Calculated properties

Mg4O5V [R-3m] was studied in r2SCAN with spin-orbit coupling in second variation, where its MCA constant K at the r²SCAN level equals 0.03 MJ/m³, its E_MCA per magnetic atom from r2SCAN equals 0.018 meV and its orbital magnetic moment of the most magnetic atom (r2SCAN) equals -0.023 Bohr magnetons.